Calculated properties

crystal & space group & system & functional & remark & ionization energy [eV] & lab value \\
\hline
orthorhombic ordered HgSe$_{0.6}$Te$_{0.4}$(100) slab & No. 44 & 8.9 Å film & HSE & doubtful: the cells may differ in a second way, such as a distortion that only some of them made, so their differences needn't come from the stated change & 5.63 & - \\
trigonal CsRhSe$_{2}$(11$\bar{2}$0) slab & No. 164 & 11.6 Å film & r²SCAN & - & 3.04 & - \\
MgGa2Te4 & R-3m & sheet, 1 layer & r²SCAN+D3(BJ) & - & 4.65 & - \\
hexagonal PRbZn(11$\bar{2}$0) slab & No. 187 & 10.1 Å film & DFT-LDA & - & 3.51 & - \\
AgCd2GaS4 & I-42m & (100) surface, 11.5 Å film & GGA-PBEsol & - & 6.29 & - \\
orthorhombic CdTe (cadmium telluride) & No. 61 & (010) surface, 9.2 Å film & WC & - & 5.41 & CdTe (F-43m): ionisation energy 5.9 eV (sum of gap and electron affinity) \\
InSiS3 & P-31m & sheet, 2 layers & DFT-LDA & - & 6.30 & - \\
tetragonal AgKSe(100) slab & No. 129 & 8.9 Å film & PBEsol+D3(BJ) & - & 3.34 & - \\
CdCl2-type cadmium bromide & - & nanosheet, 2 layers & DFT-LDA & - & 7.37 & - \\
hexagonal NaSe (sodium diselenide) & No. 194 & (11$\bar{2}$0) surface, 4.7 Å film & HISS & - & 4.86 & - \\
monoclinic BaSe$_{3}$Si(001) slab & No. 12 & 5.3 Å film & r²SCAN & - & 5.44 & - \\
tetragonal Fr$_{4}$HfTe$_{4}$(110) slab & No. 121 & 21.9 Å film & MS0 & - & 4.02 & - \\
ordered AuBr$_{0.5}$I$_{0.5}$ & - & S$_{\mathrm{I}}$ defect in a sheet, 1 in 9 & HISS & doubtful & 5.76 & - \\
tetragonal MgSO$_{4}$ (magnesium sulfate) & No. 141 & (110) surface, 9.3 Å film & HISS & - & 10.04 & - \\
orthorhombic Br$_{3}$ClGeRb$_{2}$(100) slab & No. 71 & 5.2 Å film & r²SCAN & - & 4.97 & - \\
monoclinic CuSbS$_{2}$ (copper antimony disulfide) & No. 15 & (001) surface, 10.6 Å film & GGA-PBEsol & - & 4.87 & CuSbS2 (Pnma): ionisation energy 4.98 eV (thermally treated, after in vacuo surface cleaning, residual Na and oxide, XPS) \\
ilmenite-type zinc metastannate(10$\bar{1}$1) slab & - & 4.4 Å film & vdW-DF-C09 & - & 6.69 & - \\
orthorhombic CoF$_{3}$Na(110) slab & No. 63 & 8.5 Å film & r²SCAN & - & 5.24 & - \\
GaAlAsSb & Pmm2 & (100) surface, 10.5 Å film & r²SCAN & - & 4.90 & - \\
monoclinic HfO$_{4}$V(001) slab & No. 14 & 4.9 Å film & vdW-DF & - & 5.54 & - \\
LaTaO4 & Cmc21 & (110) surface, 3.8 Å film & HSE & - & 6.87 & - \\
MgZnS2 & Pnma & (001) surface, 13.7 Å film & GGA-PBEsol & - & 5.85 & - \\
Cu2O & Cmcm & (110) surface, 13.1 Å film & HSE & - & 6.19 & Cu2O (Pn-3m): ionisation energy 5.15 eV (photoemission threshold) \\
rhombohedral KO$_{2}$Tl(11$\bar{2}$0) slab & No. 166 & 8.6 Å film & mBEEF & - & 4.85 & - \\
monoclinic CaP$_{4}$(010) slab & No. 14 & 10.3 Å film & BLYP & - & 4.26 & - \\
FrAuSe & Cmcm & (100) surface, 14.6 Å film & r²SCAN & - & 4.14 & - \\
monoclinic ordered In$_{0.5}$Al$_{0.5}$Se(001) slab & No. 15 & 22.1 Å film & LAK & - & 4.92 & - \\
monoclinic Br$_{2}$CdO$_{2}$Sn$_{2}$ & No. 12 & nanosheet, 3 layers & rVV10 & - & 5.87 & - \\
monoclinic HfO$_{2}$ (hafnia) & No. 12 & (001) surface, 8.1 Å film & TM & - & 8.13 & - \\
trigonal Br$_{2}$Sr$_{2}$Te(11$\bar{2}$0) slab & No. 164 & 7.1 Å film & TASK & - & 4.65 & - \\
monoclinic CdPb$_{2}$SeTe$_{2}$(110) slab & No. 12 & 4.2 Å film & r²SCAN & - & 5.02 & - \\
rhombohedral Pb$_{4}$S$_{5}$Sn(11$\bar{2}$0) slab & No. 166 & 6.2 Å film & HSE & - & 4.39 & - \\